Simulation summary

- AlNi7As2Te2 (space group I4/mmm, no. 139): DFT (r2SCAN) average Bader volume per Ni atom 12.8 Å³, average Bader volume per Al atom 5.5 Å³, average Bader volume per As atom 19.7 Å³, average Bader volume per Te atom 24.0 Å³
- Ca4AgInN2 (space group Amm2): DFT (r2SCAN) average Bader volume per Ca atom 14.6 Å³, average Bader volume per Ag atom 33.8 Å³, average Bader volume per In atom 36.2 Å³, average Bader volume per N atom 21.2 Å³
- FeSi-type RuSi (space group P213): DFT (r2SCAN) average Bader volume per Ru atom 15.7 Å³, average Bader volume per Si atom 10.3 Å³
- NiAl8 (space group I4/mmm): DFT (r2SCAN) average Bader volume per Ni atom 17.8 Å³, average Bader volume per Al atom 14.7 Å³
- V2Co3Ga3 (space group Immm): DFT (r2SCAN) average Bader volume per V atom 10.8 Å³, average Bader volume per Co atom 12.6 Å³, average Bader volume per Ga atom 12.4 Å³
- SrAl3Ge3 (space group R-3): DFT (r2SCAN) average Bader volume per Sr atom 20.5 Å³, average Bader volume per Al atom 9.8 Å³, average Bader volume per Ge atom 40.0 Å³
- SnNi9Ti2 (space group P4/mmm, no. 123): DFT (r2SCAN) average Bader volume per Ti atom 8.9 Å³, average Bader volume per Ni atom 12.1 Å³, average Bader volume per Sn atom 14.6 Å³
- ZrIrB4 (space group Pbam): DFT (r2SCAN) average Bader volume per Zr atom 11.8 Å³, average Bader volume per Ir atom 15.2 Å³, average Bader volume per B atom 7.8 Å³
- CeAg3Br2Cl6 (space group C2/m): r2SCAN+rVV10 average Bader volume per Ag atom 18.2 Å³, average Bader volume per Ce atom 17.7 Å³, average Bader volume per Br atom 32.3 Å³, average Bader volume per Cl atom 28.7 Å³
- Gd3AlCrS7 (space group P1): DFT (r2SCAN) average Bader volume per Gd atom 16.7 Å³, average Bader volume per Al atom 4.9 Å³, average Bader volume per Cr atom 10.6 Å³, average Bader volume per S atom 26.7 Å³
- Te6O11Cl2 (space group Cmcm, no. 63): r2SCAN+rVV10 average Bader volume per Te atom 16.1 Å³, average Bader volume per Cl atom 28.4 Å³, average Bader volume per O atom 13.7 Å³
- ScZr4Se8 (space group R-3m): DFT (r2SCAN) average Bader volume per Sc atom 11.0 Å³, average Bader volume per Zr atom 13.9 Å³, average Bader volume per Se atom 31.0 Å³
- Ga3ZnAu4Y2 (space group P-4m2, no. 115): DFT (r2SCAN) average Bader volume per Y atom 16.7 Å³, average Bader volume per Au atom 25.3 Å³, average Bader volume per Zn atom 14.4 Å³, average Bader volume per Ga atom 15.4 Å³
- InCo4Mn (space group F-43m, no. 216): DFT (r2SCAN) average Bader volume per Mn atom 12.1 Å³, average Bader volume per Co atom 12.5 Å³, average Bader volume per In atom 16.0 Å³
- RhRbIO6 (space group P312, no. 149): DFT (r2SCAN) average Bader volume per Rb atom 27.1 Å³, average Bader volume per Rh atom 11.2 Å³, average Bader volume per I atom 9.1 Å³, average Bader volume per O atom 15.2 Å³
- PtRh2Mg3 (space group Cmmm, no. 65): DFT (r2SCAN) average Bader volume per Mg atom 5.1 Å³, average Bader volume per Rh atom 24.1 Å³, average Bader volume per Pt atom 26.1 Å³
- Ga3Zn2Ca3 (space group Cmcm, no. 63): DFT (r2SCAN) average Bader volume per Ca atom 15.0 Å³, average Bader volume per Zn atom 22.6 Å³, average Bader volume per Ga atom 28.7 Å³
- ScRhZn (space group P-62m): DFT (r2SCAN) average Bader volume per Sc atom 10.8 Å³, average Bader volume per Rh atom 22.4 Å³, average Bader volume per Zn atom 15.6 Å³
- CdAgK2Br5 (space group Cmc21, no. 36): r2SCAN+rVV10 average Bader volume per K atom 21.1 Å³, average Bader volume per Ag atom 21.9 Å³, average Bader volume per Cd atom 18.4 Å³, average Bader volume per Br atom 36.7 Å³
- Pd2CaAsP (space group I4/mmm, no. 139): DFT (r2SCAN) average Bader volume per Ca atom 13.5 Å³, average Bader volume per Pd atom 19.2 Å³, average Bader volume per As atom 19.7 Å³, average Bader volume per P atom 18.5 Å³
- Au2AgY5 (space group I4/mcm, no. 140): DFT (r2SCAN) average Bader volume per Y atom 19.4 Å³, average Bader volume per Ag atom 39.8 Å³, average Bader volume per Au atom 35.9 Å³
- SmOBr (space group P4/nmm): r2SCAN+rVV10 average Bader volume per Sm atom 16.4 Å³, average Bader volume per O atom 12.3 Å³, average Bader volume per Br atom 32.7 Å³
- CeLi2PN (space group I4/mcm, no. 140): DFT (r2SCAN) average Bader volume per Li atom 3.5 Å³, average Bader volume per Ce atom 18.6 Å³, average Bader volume per P atom 33.5 Å³, average Bader volume per N atom 18.8 Å³
- SnInCsBr4 (space group I4mm, no. 107): r2SCAN+rVV10 average Bader volume per Cs atom 41.1 Å³, average Bader volume per In atom 37.5 Å³, average Bader volume per Sn atom 22.3 Å³, average Bader volume per Br atom 42.1 Å³
- Ir8Ni2V (space group C2/m, no. 12): DFT (r2SCAN) average Bader volume per V atom 8.2 Å³, average Bader volume per Ni atom 10.0 Å³, average Bader volume per Ir atom 15.0 Å³
- CoFe5Si2 (space group P-4m2, no. 115): DFT (r2SCAN) average Bader volume per Fe atom 10.5 Å³, average Bader volume per Co atom 11.1 Å³, average Bader volume per Si atom 12.2 Å³
- Pt4Ir (space group I4/m, no. 87): DFT (r2SCAN) average Bader volume per Ir atom 14.8 Å³, average Bader volume per Pt atom 15.1 Å³
- WCrCoO6 (space group P42nm, no. 102): r2SCAN+U average Bader volume per Co atom 7.3 Å³, average Bader volume per Cr atom 7.6 Å³, average Bader volume per W atom 8.5 Å³, average Bader volume per O atom 11.2 Å³
- Mg3Fe3O8 (space group R-3m): r2SCAN+U average Bader volume per Mg atom 4.4 Å³, average Bader volume per Fe atom 8.7 Å³, average Bader volume per O atom 13.3 Å³
- Y2HfAs3 (space group I4/mmm): DFT (r2SCAN) average Bader volume per Y atom 15.0 Å³, average Bader volume per Hf atom 15.3 Å³, average Bader volume per As atom 30.3 Å³
- SrAuScTe3 (space group Cmcm): r2SCAN+rVV10 average Bader volume per Sr atom 20.1 Å³, average Bader volume per Au atom 24.9 Å³, average Bader volume per Sc atom 12.1 Å³, average Bader volume per Te atom 38.0 Å³
- RePr2C2 (space group Pnma, no. 62): DFT (r2SCAN) average Bader volume per Pr atom 20.6 Å³, average Bader volume per Re atom 22.2 Å³, average Bader volume per C atom 15.3 Å³